Simulation summary

r2SCAN+rVV10 predicts that matlockite-type CaHBr has a magnetic moment of 0.0 Bohr magnetons per atom. r2SCAN+rVV10 predicts that monoclinic CdSb₇As (Cm, no. 8) (spin-unpolarized) has a ρ of 6.59 g cm⁻³, a cohesive energy of 2.66 eV per atom and a N(EF) of 0.064 per eV per atom. G0W0 with spin-orbit coupling predicts that Cs2NbOBr5 (I4mm) has a calculated VBM–CBM gap of 3.5 eV. r2SCAN+rVV10, averaged at 300 K predicts that monoclinic AgCuNa₄Sb₂ (C2/m, no. 12) has an average hole effective mass of 0.56 m_e.